DFT results

r²SCAN+SOC run on tetragonal ZrScP2 [#141] finished: heat of formation = -1.65 eV atom⁻¹
mBEEF run on trigonal Al2LuSi2 [#164], -0.8% biaxial strain parallel to (0001) finished: DOS within ~0.2 eV of EF = 0.282 states/eV per atom, ΔE vs. the undeformed cell = 0.889 meV per atom, mean in-plane stress (negative in compression) = -0.677 GPa
PBEsol run on Ta2GaC [R3m] finished: mean atomic volume = 14.0 Å^3/atom
HSE06 run on trigonal BiTlMgCl6 [#149], +1.2% biaxial strain parallel to (11-20) finished: mean atomic volume = 32.5 Å^3/atom